Simulation summary

Compound; System; Theory; Remark; Result
gaseous SnH2Br; name: bromodihydridotin; ωB97M-V without VV10//ωB97X-D3(BJ); -; total dipole moment 2.23 D
gaseous AlMe(OMe)2; name: dimethoxo(methyl)aluminium; ωB97M-V without VV10//ωB97X-D3(BJ); -; total dipole moment 1.09 D
gaseous Bi(SMe)3; -; PBE0-D3(BJ); -; "permanent dipole moment 1.74 D; E(HOMO) -6.61 eV; calculated energy difference between the LUMO and the HOMO 5.16 eV; zero-point vibrational correction 306.1 kJ/mol; absolute entropy at 298 K (standard state) 488 J/(mol K); strongest infrared absorption peak, harmonic wavenumber 3054 cm-1"
gaseous Ni(allyl)2; -; PBE0-D3(BJ); -; "permanent dipole moment 0.00 D; E(HOMO) -6.37 eV; calculated energy difference between the LUMO and the HOMO 6.18 eV; zero-point vibrational correction 371.0 kJ/mol; absolute entropy at 298 K (standard state) 355 J/(mol K); strongest infrared absorption peak, harmonic wavenumber 906 cm-1"
gaseous AlF(NH2); name: amidofluoroaluminium; ωB97M-V without VV10//ωB97X-D3(BJ); -; total dipole moment 2.22 D
gaseous AlCl2(OPh); name: dichloro(phenoxo)aluminium; ωB97M-V without VV10//ωB97X-D3(BJ); -; total dipole moment 1.06 D
gaseous In(OH); name: hydroxoindium; ωB97M-V without VV10//ωB97X-D3(BJ); -; total dipole moment 1.96 D
gaseous RuH(SiHCl2)(C6H6); -; ωB97X-D3(BJ); -; permanent dipole moment 4.27 D
gaseous AlBr3(SMe2); name: tribromo(dimethyl sulfide)aluminium; ωB97M-V without VV10//ωB97X-D3(BJ); -; total dipole moment 6.12 D
isolated neutral Ti–Cu atom pair; positive sign corresponds to δ+ on Cu, lowest electronic state obtained; scalar-relativistic r²SCAN; -; "dipole moment at a separation of 0.5 Å -3.13 D; dipole moment at a separation of 0.6 Å -3.12 D; dipole moment at a separation of 0.7 Å -3.96 D; dipole moment at a separation of 0.8 Å -4.56 D; dipole moment at a separation of 0.9 Å -5.00 D; dipole moment at a separation of 1 Å -5.22 D"
gaseous Mo(OMe)4; name: tetramethoxomolybdenum; ωB97M-V without VV10//ωB97X-D3(BJ); a ground state's spin is unsure; total dipole moment 0.01 D
gaseous HfClBr2; name: dibromochlorohafnium; ωB97M-V without VV10//ωB97X-D3(BJ); -; total dipole moment 0.09 D
gaseous TiF4(PMe3); name: tetrafluoro(trimethylphosphine)titanium; ωB97M-V without VV10//ωB97X-D3(BJ); -; total dipole moment 6.22 D
gaseous Nb(NtBu)H2; name: (tert-butylimido)dihydridoniobium; ωB97M-V without VV10//ωB97X-D3(BJ); -; total dipole moment 2.29 D
isolated neutral Cr–Sb atom pair; positive sign corresponds to δ+ on Sb, lowest electronic state obtained; scalar-relativistic r²SCAN; -; "dipole moment at a separation of 1.3 Å -1.20 D; dipole moment at a separation of 1.4 Å -0.29 D; dipole moment at a separation of 1.5 Å -0.84 D; dipole moment at a separation of 1.6 Å -1.23 D; dipole moment at a separation of 1.8 Å -2.62 D; dipole moment at a separation of 2 Å -3.25 D"
isolated neutral I–Re atom pair; positive sign corresponds to δ+ on Re, lowest electronic state obtained; scalar-relativistic r²SCAN; -; "dipole moment at a separation of 1.5 Å -0.57 D; dipole moment at a separation of 1.6 Å -0.03 D; dipole moment at a separation of 1.8 Å 0.76 D; dipole moment at a separation of 2 Å 0.92 D; dipole moment at a separation of 2.2 Å 1.18 D; dipole moment at a separation of 2.4 Å 0.39 D"
gaseous Sr(MeCp)2; -; PBE0-D3(BJ); -; "permanent dipole moment 1.90 D; E(HOMO) -5.81 eV; calculated energy difference between the LUMO and the HOMO 4.86 eV; zero-point vibrational correction 579.4 kJ/mol; absolute entropy at 298 K (standard state) 494 J/(mol K); strongest infrared absorption peak, harmonic wavenumber 760 cm-1"
gaseous BCpMe2; -; PBE0-D3(BJ); -; "permanent dipole moment 0.42 D; E(HOMO) -6.46 eV; calculated energy difference between the LUMO and the HOMO 5.52 eV; zero-point vibrational correction 422.1 kJ/mol; absolute entropy at 298 K (standard state) 382 J/(mol K); strongest infrared absorption peak, harmonic wavenumber 1126 cm-1"
gaseous InCl2(StBu); name: (tert-butanethiolato)dichloroindium; ωB97M-V without VV10//ωB97X-D3(BJ); -; total dipole moment 3.76 D
gaseous Mg(NH2)(NEt2); name: amido(diethylamido)magnesium; ωB97M-V without VV10//ωB97X-D3(BJ); -; total dipole moment 0.27 D
gaseous NbF5(NH3); -; PBE0-D3(BJ); -; "permanent dipole moment 4.66 D; E(HOMO) -10.76 eV; calculated energy difference between the LUMO and the HOMO 8.29 eV; zero-point vibrational correction 132.0 kJ/mol; absolute entropy at 298 K (standard state) 392 J/(mol K); strongest infrared absorption peak, harmonic wavenumber 698 cm-1"
gaseous Si(CH2CH3)(CH3)2(N(CH3)2); -; ωB97X-D3(BJ); -; permanent dipole moment 0.36 D
gaseous RuI3; -; PBE0-D3(BJ); -; "permanent electric dipole moment 0.17 D; HOMO energy (E_HOMO) -7.24 eV; calculated ε_LUMO − ε_HOMO 2.67 eV; vibrational energy at 0 K 5.0 kJ/mol; standard molar entropy S°_m(298 K) 402 J/(mol K)"
isolated neutral Ni–Sb atom pair; positive sign corresponds to δ+ on Sb, lowest electronic state obtained; scalar-relativistic r²SCAN; -; "dipole moment at a separation of 0.3 Å -0.64 D; dipole moment at a separation of 0.35 Å 0.98 D; dipole moment at a separation of 0.4 Å 0.34 D; dipole moment at a separation of 0.45 Å -0.39 D; dipole moment at a separation of 0.5 Å -0.88 D; dipole moment at a separation of 0.6 Å -1.40 D"
gaseous SnCl3(O2CH); -; PBE0-D3(BJ); -; "permanent dipole moment 2.75 D; E(HOMO) -9.34 eV; calculated energy difference between the LUMO and the HOMO 6.48 eV; zero-point vibrational correction 72.9 kJ/mol; absolute entropy at 298 K (standard state) 414 J/(mol K); strongest infrared absorption peak, harmonic wavenumber 1647 cm-1"
isolated neutral Mg–Nb atom pair; positive sign corresponds to δ+ on Nb, lowest electronic state obtained; scalar-relativistic r²SCAN; -; "dipole moment at a separation of 1.8 Å 1.72 D; dipole moment at a separation of 2 Å 1.55 D; dipole moment at a separation of 2.2 Å 1.06 D; dipole moment at a separation of 2.4 Å 0.39 D; dipole moment at a separation of 2.6 Å -0.46 D"
isolated neutral Ru–Cs atom pair; positive sign corresponds to δ+ on Cs, lowest electronic state obtained; scalar-relativistic r²SCAN; -; "dipole moment at a separation of 0.8 Å 1.42 D; dipole moment at a separation of 0.9 Å -2.44 D; dipole moment at a separation of 1 Å 1.70 D; dipole moment at a separation of 1.1 Å 1.26 D; dipole moment at a separation of 1.2 Å 0.48 D; dipole moment at a separation of 1.3 Å -0.12 D"
gaseous PtH(acac)2(OH); acac: acetylacetonate; ωB97X-D3(BJ); a species has a lower, rearranged form; permanent dipole moment 4.44 D
isolated neutral Mg–Fe atom pair; positive sign corresponds to δ+ on Fe, lowest electronic state obtained; scalar-relativistic r²SCAN; -; "dipole moment at a separation of 1 Å 3.27 D; dipole moment at a separation of 1.1 Å 3.10 D; dipole moment at a separation of 1.2 Å 1.82 D; dipole moment at a separation of 1.3 Å 0.44 D; dipole moment at a separation of 1.4 Å -0.04 D; dipole moment at a separation of 1.5 Å 0.13 D"
gaseous PEt2; -; PBE0-D3(BJ); -; "permanent dipole moment 1.58 D; E(HOMO) -5.89 eV; calculated energy difference between the LUMO and the HOMO 3.78 eV; zero-point vibrational correction 344.2 kJ/mol; absolute entropy at 298 K (standard state) 353 J/(mol K); strongest infrared absorption peak, harmonic wavenumber 3121 cm-1"
gaseous AsCl2(SMe); name: dichloro(methanethiolato)arsine; ωB97M-V without VV10//ωB97X-D3(BJ); -; total dipole moment 1.24 D
gaseous benzotriazole; -; ωB97M-V without VV10//ωB97X-D3(BJ); -; "total dipole moment 3.98 D; electronic contribution to the mean static polarizability 13.4 Å3"